## clean Si(001)-(2×1) surface, band of the Si-H stretch of SiH2 bonded to Cl and Si (2 modes per cell) at the reacting site after the step SiH3Cl(g) → SiH2Cl* + H* (at the two atoms of one dimer (bare Si and bare Si)), simulation cell of 2.4 nm²
r2SCAN+rVV10 results
remark: the product may have lower forms
ω<sub>harm</sub> (lowest mode of the band): 2191 cm⁻¹
harmonic wavenumber of the highest mode in the band: 2224 cm⁻¹
harmonic vibrational frequency for an electric field normal to the surface: 2223 cm⁻¹
harmonic vibrational frequency (E ∥ surface): 2196 cm⁻¹